According to RPBE on rescaled r²SCAN geometries, an extra C atom in amorphous W64B20N16 (in one cell, at the highest saddle of the easiest endless path, with nearby atoms W 1.95, W 1.97, W 2.04, W 2.48 Å away, without zero-point energy) (remark: not checked against measurements; a site's energy may be too low, if the glass itself settled; a most stable site has a host atom moved to another place, and a lower one may have been missed; for H in metallic glasses such barriers are mostly above the measured ones; a learned potential made the glass) has a diffusion barrier of 2.70 eV.
At the DFT-PBEsol level, antimony at an interstitial site (Sbᵢ) in hafnon (hafnium orthosilicate) (in the lowest-energy configuration along its migration path) (remark: a rival form or path lies close; not checked against measurements) shows a relaxation volume in charge state -1 with the Fermi level at the valence band maximum of 20.9 Å3 and a relaxation volume in charge state -1 with the Fermi level at the conduction band minimum of 17.2 Å3.
At the r²SCAN+rVV10//rev-vdW-DF2 level, the reaction H2O2* → 2 OH* on Ir(111) precovered with 9.7 O per nm² (1.03 nm² cell) (remark: the same calculation in rev-vdW-DF2 missed its lab check on clean surfaces' barriers; the layer rearranges into a higher form than its reference, and a lower one may exist; a structure isn't fully relaxed; the search may have missed a lower arrangement of the layer) shows a transition-state energy relative to the adsorbed reactant of 0.25 eV and a reverse activation energy relative to the separately adsorbed products of 2.07 eV.
At the r²SCAN+rVV10 level, a C atom (bonded to 2 H, O and C) of intact adsorbed EtOH on uncovered (111) face of palladium (adsorption density 0.95 nm⁻²) shows a smallest bond length d(C–H) of 1.09 Å, a largest bond length d(C–H) of 1.10 Å, a bond distance R(C–O) of 1.45 Å, a bonded C–C distance of 1.50 Å and a height along the surface normal, measured from the adsorbate-free slab's topmost heavy atom of 3.0 Å.
According to hybrid DFT (HSE06), gallium occupying an arsenic lattice site near the interface of Al₂O₃ on As-terminated GaAs(001) (1.5 Å into the GaAs from interface 2, the lower As-terminated (001) face of GaAs against Al2O3, at a site bonded to 1 Al + 1 As + 2 Ga, Fermi level at the VBM of GaAs, against α-Ga and grey As) (remark: one site in one model; a hybrid's energy for a metal is a doubtful reference; not checked against measurements) has a formation energy, charge state -1 of 1.84 eV and a formation energy, charge state -2 of 2.70 eV.
According to DFT-PBEsol, the band of the C-C stretch of CH3 bonded to C (mixed with the N-C stretch of CH2 bonded to C and N; the lower in wavenumber of 2 such; one mode per cell) at the reacting site before the step (O)2Hf(NEtMe)2* + H2O → (O)2Hf(NEtMe)(OH)* + HNEtMe (earlier: Hf(NEtMe)4 binds at O-H and loses NEtMe as HNEtMe, then the grafted group loses NEtMe as HNEtMe to another O-H) on amorphous SiO₂ with 4.1 OH/nm² (in-plane cell area of 1.5 nm²) (remark: not checked against measurements; one small patch, and a learned potential made the glass) has an IR band intensity per simulation cell (electric field along the surface normal) of 0.8 km/mol.
At the DFT (r2SCAN) level, an O atom (bonded to 1 In and 2 Ga; to 1 In and 3 Ga without the defect; 3.15 Å from the defect) at interstitial H (charge +1; as a hydroxyl; nearest metals Zn at 2.4 Å, In at 2.6 Å, Zn at 2.8 Å, Ga at 3.2 Å and Ga at 3.4 Å) in amorphous mixed oxide of indium, gallium and zinc in the atomic proportions 3:2:1 (remark: such values missed their lab check; a learned potential made the glass) shows a ¹⁷O NMR quadrupolar coupling parameter C_Q of 4.02 MHz and a η (EFG) of 0.45.
According to HSE06 ΔSCF, a Zn atom (bonded to 4 O at 1.86 to 2.21 Å; 2.7 Å from the defect's centre; 1.2 Å into the amorphous InGaZnO4 from the interface) at an O vacancy with added N (charge +5; 2.8 Å into the amorphous InGaZnO4 from the interface) in a stack of amorphous SiO2 on amorphous InGaZnO4 (model 2) (remark: atoms' shifts narrowly missed their lab check; one small model of the interface; includes a wider rearrangement of the stack; an unsure alignment; atoms move off their sites; the defect has rebonded away from its first site) has a ΔE_B(Zn 2p) referenced to the average line position inside the a-InGaZnO₄ layer without the defect of 1.87 eV.